Simulation summary

Q: What does TM give for a tetragonal LaPtAs(110) slab (I4_1md) (film 5.9 angstroms in thickness) (remark: doubtful: it includes the strain energy of another functional's geometry)?
A: The surface energy is 1.13 J/m2.

Task: estimate the r²SCAN result for a neutral vacant Ga site in orthorhombic Ca5MgGa2 (Fmmm) (calculated in a cell of 32 atoms).
Answer: largest shift of a host atom 0.182 Å

Q: What does HISS give for P substituting for Bi in BaLaNiBiO6 (Cm) (1 in 4)?
A: The calculated widest gap near the Fermi level is 2.112 eV, the calculated gap between filled and empty levels is 2.112 eV, the net spin moment of the cell is 8 μB and the largest spin moment on one atom is 1.760 μB.

Q: What does MVS give for a Pt dopant on a Ni site in rhombohedral NiRhF6 (R-3) (site fraction 1/4)?
A: The net spin moment of the cell is 8 μB and the largest spin moment on one atom is 1.880 μB.

Q: What does optB88-vdW give for a neutral vacant Al site (site 1 of 5) in monoclinic Ag5Al7 (Pm) (calculated in a cell of 24 atoms)?
A: The density of states within about 0.4 eV of the Fermi level is 0.321 states/eV per atom.

Task: estimate the r²SCAN result for a neutral vacant Ga site (site 3 of 4) in monoclinic Ga4B3As7 (Cm) (calculated in a cell of 42 atoms) (remark: doubtful).
Answer: net spin moment of the cell 0.442 μB and largest spin moment on one atom 0.103 μB

Q: What does HSEsol give for the (110) surface of Mo8Cr (I4/mmm) (13.1 Å film)?
A: The density of states within about 0.2 eV of the Fermi level is 0.541 states/eV per atom.

Q: What does HSE give for a tetragonal CaCuAs(110) slab (I4_1md) (film 4.3 angstroms in thickness)?
A: The calculated smallest direct gap is 0.625 eV.

Task: estimate the r²SCAN+D3(BJ) result for an I dopant on a S site (site 2 of 6) in trigonal NbW3S6Te2 (P3m1) (site fraction 1/18).
Answer: lattice constant a 3.304 Å, lattice constant c 25.51 Å, mean distance from the doped site to its 3 nearest neighbours 2.775 Å and change in volume per atom 1.076 %

Experimentally, bulk Cu0.8Ni0.2 (alloy) has a band gap of 0 eV (metallic, no gap).
Task: estimate the HSE result for a tetragonal NiCu4(101) slab (I4/mmm) (film 5.0 angstroms in thickness).
Answer: calculated band gap 0.00 eV

Q: What does r²SCAN give for a P dopant on a S site in orthorhombic Zr3S (Cmcm) (site fraction 1/6)?
A: The density of states within about 0.4 eV of the Fermi level is 0.644 states/eV per atom.

Task: estimate the GGA-PBEsol result for Al substituting for Ti in TiSiO4 (F-43m) (1 in 4).
Answer: net spin moment of the cell 0.999 μB and largest spin moment on one atom 0.109 μB

Q: What does r²SCAN give for a monoclinic Sr4RhAg2(110) slab (C2/m) (film 4.4 angstroms in thickness)?
A: The surface energy is 0.60 J/m2.

Task: estimate the GGA-PBEsol result for ζ-Cu10Sn3 (P6_3/m).
Answer: density of states within about 0.4 eV of the Fermi level 0.229 states/eV per atom

Q: What does HSE give for a Ge dopant on an Al site (4-fold site) in monoclinic CaAl2SiO6 (Cc) (site fraction 1/8)?
A: The substitution energy is 5.63 eV.

Task: estimate the r²SCAN+rVV10 result for a rhombohedral Ta3Ru4Al(11-20) slab (R-3m) (film 10.9 angstroms in thickness) (remark: doubtful: it includes the strain energy of another functional's geometry).
Answer: surface energy 2.64 J/m2

Task: estimate the HSE result for Ba5Se4Te (Immm).
Answer: lattice constant a 4.741 Å, lattice constant b 6.736 Å, lattice constant c 23.76 Å, density 4.945 g/cm³, mean distance to the nearest neighbour 3.319 Å and shortest distance between two atoms 3.294 Å

Task: estimate the HSE result for a slab cut parallel to the (10-10) plane of CaHgSn (~8 Å thick, outermost Hg replaced by Cd).
Answer: density of states within about 0.2 eV of the Fermi level 0.509 states/eV per atom

Q: What does r²SCAN give for a tetragonal Y5Zn(101) slab (P4/mmm) (film 10.2 angstroms in thickness) (remark: doubtful: it includes the strain energy of another functional's geometry)?
A: The surface energy is 1.21 J/m2.

Task: estimate the PET-OMAD-S (machine-learned potential) result for tetragonal IrGaAl4 (I4_1/amd).
Answer: formation energy -0.38 eV/atom

Task: estimate the MS0 result for a tetragonal TiVAs(100) slab (P4/nmm) (film 5.3 angstroms in thickness) (remark: doubtful: it includes the strain energy of another functional's geometry).
Answer: surface energy 2.20 J/m2

Q: What does HSE give for a rhombohedral Cd4ZnSSe4(11-20) slab (R3m) (film 6.3 angstroms in thickness)?
A: The calculated smallest direct gap is 2.460 eV.

Task: estimate the HISS result for the (11-20) surface of InSiO3 (P-31m) (4.8 Å film).
Answer: calculated band gap 4.51 eV

Q: What does HSE give for a neutral Pt antisite on the Ir site (site 3 of 3) in orthorhombic Mo2Ir5Pt (Amm2) (32-atom cell, μ_i = μ_i(pure element)) (remark: doubtful: it includes the strain energy of another functional's geometry)?
A: The formation energy is 0.23 eV.

Task: estimate the Stillinger-Weber (force field) result for tetragonal Cd5S2Se3 (I-4m2).
Answer: volume 26.5 Å³/atom

Q: What does r²SCAN give for a neutral vacant Mo site in tetragonal MoCuAl2 (P4/mmm) (32-atom cell, μ_i = μ_i(pure element))?
A: The formation energy is 0.42 eV.

Q: What does MS1 give for a Ta dopant on a Zr site in cubic ZrNbW4 (F-43m) (site fraction 1/4)?
A: The density of states within about 0.4 eV of the Fermi level is 0.695 states/eV per atom.

Q: What does HSE give for a neutral vacant In site (site 1 of 4) in monoclinic In5Al3N8 (Pm) (32-atom cell, μ_i = μ_i(pure element))?
A: The formation energy is 6.12 eV.

Q: What does DFT-LDA give for tetragonal CuZn2Al (I4/mmm)?
A: The density of states within about 0.2 eV of the Fermi level is 0.318 states/eV per atom and the mean Fermi velocity is 11.40 10⁵ m/s.

Q: What does GGA-PBEsol give for orthorhombic Pd3In2Sb (Cmcm)?
A: The density of states within about 0.4 eV of the Fermi level is 0.431 states/eV per atom.

Q: What does rev-vdW-DF2 give for a trigonal CsRbPtC2(11-20) slab (P3m1) (film 5.5 angstroms in thickness)?
A: The electron affinity is 1.01 eV.

Q: What does GGA-PBEsol give for YAu2 (I4/mmm)?
A: The density of states within about 0.2 eV of the Fermi level is 0.362 states/eV per atom and the mean Fermi velocity is 6.446 10⁵ m/s.